Computed values

| Compound | Symmetry | Case | Theory | Remark | Substitutional energy [eV] |
|---|---|---|---|---|---|
| alpha-quartz SiO2 | P3221 | N substituting for O, 1 in 18 | MACE-MPA-0+D3(BJ) (machine-learned potential) | - | 5.2 |
| beta-Si3N4 | P63/m | C substituting for N (site 1 of 2), 1 in 16 | SCAN | doubtful: it includes the strain energy of another functional's geometry | 3.6 |
| TaWMo | No. 107 | Nb substituting for Ta (Nb(Ta)), site fraction 1/9 | DFT (PBEsol) | - | 0.2 |
| Ag (elemental silver) | No. 225 | Co at a substitutional site (Co(Ag)), site fraction 1/27 | vdW-DF-cx | doubtful: it includes the strain energy of another functional's geometry | 1.5 |
| In3Ga3As4Sb2 | P3m1 | Te substituting for Sb (next to 4 Ga), 1 in 6 | PBEsol+D3(BJ) | doubtful: it includes the strain energy of another functional's geometry | 0.2 |
| ordered CsCl₀.₅Br₀.₅ | No. 123 | Se substituting for Cl (Se(Cl)), site fraction 1/8 | DFT (PBEsol) | - | 3.3 |
| ordered Ga₀.₆Al₀.₄As | No. 160 | Se substituting for As (Se(As)) (site 1 of 5), site fraction 1/20 | PET-MAD-S 1.6 (machine-learned potential) | - | -0.2 |
| IrCo₂NiAl₄ | No. 123 | Pd substituting for Ni (Pd(Ni)), site fraction 1/4 | PET-OMat-S (machine-learned potential) | - | -0.3 |
| chalcopyrite CuInSe2 | I-42d | Cd substituting for In, 1 in 8 | DFT (LDA) | doubtful: it includes the strain energy of another functional's geometry | 0.3 |
| Ta2AgAl5 | P4/mmm | Cu substituting for Ag, 1 in 4 | DFT (PBE) | - | -0.9 |
| InAl3AsPSb2 | Pmm2 | Te substituting for As, 1 in 4 | PBE+D3 | doubtful: it includes the strain energy of another functional's geometry | 0.8 |
| ZrMo₃Te₈ | No. 6 | Br substituting for Te (Br(Te)) (site 3 of 8), site fraction 1/16 | DFT (LDA) | doubtful: it includes the strain energy of another functional's geometry | -0.2 |
| TiMoS₂Se₂ | No. 187 | Cl substituting for S (Cl(S)), site fraction 1/8 | PBE+D3(BJ) | - | -0.7 |
| Cd₃Hg₃SSe₅ | No. 156 | Te substituting for Se (Te(Se)) (site 3 of 5), site fraction 1/15 | PET-MAD-S 1.6 (machine-learned potential) | - | 0.5 |
| YFe₂Si₂ | No. 139 | Sb substituting for Si (Sb(Si)), site fraction 1/10 | AM05 | doubtful: it includes the strain energy of another functional's geometry | 1.4 |
| Ga3AlN3P | P3m1 | In substituting for Ga (site 3 of 3), 1 in 12 | DFT (LDA) | doubtful: it includes the strain energy of another functional's geometry | 0.7 |